Sr4CoCuAg2N2 in I4/mmm
functional: HSE06
volume per atom: 22 Å³ per atom

beta-tellurium(VI) oxide, (10-10) biaxial strain, ε = +0.8%
functional: LDA
energy relative to the unstrained structure: 1.045 meV per atom
mean in-plane normal stress in the tension-positive convention: 2.224 GPa

monoclinic K2Pd2PtTe4 in #12
functional: r2SCAN
remark: doubtful: the cell and its end members may not have kept one structure
mixing energy relative to K2Pt3Te4 and K2Pd3Te4 in the Fmmm structure: -2.087 meV per atom

chalcopyrite zinc tin diarsenide, [001] axis strained by -2.4%, remaining dimensions unchanged
functional: M08-SO
computed min. direct gap: 2.015 eV
observed: unstrained ZnSnAs2 (I-42d): band gap = 0.7 eV

rhombohedral B2NP in #160
functional: GFN1-xTB (tight binding)
elastic constant C33: 578.8 GPa
elastic constant C44: 160.9 GPa
ν_H: 0.190
estimated Vickers hardness (empirical correlation): 25.93 GPa
longitudinal wave velocity of the polycrystalline aggregate: 12.02 km s⁻¹
polycrystalline transverse sound velocity: 7.436 km s⁻¹

trigonal Al2CF2 in #164
functional: optB88-vdW
remark: doubtful
direction-averaged hole mass m_h (harmonic mean): 0.574 m_e

rhombohedral Sr3VBiO8 in #160
functional: HISS
remark: doubtful
direction-averaged hole mass m_h (harmonic mean): 2.483 m_e

Ag4Cu4BiSb3 in P-43m
functional: MACE-MPA-0 (machine-learned potential)
polycrystalline transverse sound velocity: 1.455 km s⁻¹
Debye temperature Θ_D from the average sound velocity: 178.5 K